DFT results

compound	symmetry	case	functional	remark	result
Ga3Al2P2Sb3	R3m	-	r²SCAN+D3(BJ)	-	energy of formation -0.33 eV per atom
indium phosphate (InPO4)	Cmmm	sheared by +5.4% between the [010] and [100] axes	SevenNet-l3i5 (machine-learned potential)	-	energy relative to the unstrained cell 4.234 meV/atom; shear stress 2.488 GPa
Mg2CaSb2	P-3m1	-	WC	-	calculated band gap 0.81 eV
In5P3SO2	Pmm2	-	r²SCAN+rVV10	-	volume 24.2 Å³ per atom
TiZr2Ca3N6	C2/m	-	AM05	doubtful: the gap is so narrow that the bands may be inverted	hole mass (harmonic mean over directions) 0.373 m_e
1T-titanium diselenide	P-3m1	uniaxial [11-20] strain of +3.6%	rVV10	-	density of states within about 0.2 eV of the Fermi level 0.342 states/eV per atom; mean Fermi velocity 3.001 10⁵ m/s; energy relative to the unstrained cell 8.434 meV/atom; uniaxial stress, positive in tension 3.257 GPa
Pt2Ta	Immm	pressure: 3 GPa	DFT (r2SCAN)	-	lowest optical phonon at the zone centre (negative if imaginary) 110.2 cm⁻¹
W3Nb5	R32	-	WC	doubtful: it includes the strain energy of another functional's geometry	energy of mixing from W and Nb in the Pm-3n structure 48.42 meV/atom
ZnHg2Mg2Se5	R3m	-	DD-r²SCANH	-	calculated band gap 1.43 eV
Ti4PtLi	P4/mmm	-2.4% biaxial strain in the (110) plane, other dimensions held	DFT (r2SCAN)	without LO-TO splitting	top optical phonon 428 cm⁻¹
Sc2Ca2Si2O	I4/mmm	-	SevenNet-l3i5 (machine-learned potential)	-	shear modulus (Hill average) 35.61 GPa; Young's modulus (Hill average) 91.58 GPa; elastic constant C11 126.4 GPa; elastic constant C12 70.90 GPa; elastic constant C13 38.73 GPa; elastic constant C33 104.0 GPa
NiMg2O3	Immm	-1.5% uniaxial deformation along [100], cell otherwise fixed	DFT (PBEsol)	-	calculated band gap 1.36 eV
AgCuAl2	I-4m2	on the lattice of AgCuZn2	hybrid DFT (HSE06)	-	calculated band gap 0.00 eV
Sn7S2Se2Te3	C2/m	-	PET-OMAD-S (machine-learned potential)	-	energy of formation -0.37 eV per atom
In2SMoO8	Cmmm	-	DFT (PBEsol)	doubtful	lowest optical phonon at the zone centre (negative if imaginary) -393.2 cm⁻¹
Nb2Ni	I4/mcm	+0.8% biaxial strain in the (100) plane	DFT (r2SCAN)	-	volume 15.7 Å³ per atom